DFT results

InGaZnO₄ in the amorphous state, In atom (bonded to 6 O; 3.02 Å from the defect) at interstitial H (charge -1; as a hydroxyl; nearest metals In at 2.4 Å, Zn at 2.5 Å, Ga at 2.6 Å, Zn at 2.9 Å and In at 3.0 Å) / DFT (r2SCAN) (remark: such values missed their lab check, which had only other elements; a learned potential made the glass; the structure isn't a minimum in HSE06; it may ionize in a larger cell; metals trap two of the electrons, and in HSE06 such forms are almost never as stable as charge +1) / ¹¹⁵In C_Q -269 MHz / EFG asymmetry parameter η 0.40